Si: the Si(001) surface with 1 As, 1 P and 4 H added, structure 19a564 by PBEsol → energy referenced to the starting point -0.64 eV
HfO2: monoclinic HfO2 with 2 Ti and 2 H added, and 2 Hf removed, structure c52a4f by PBEsol → energy referenced to the starting point -1.22 eV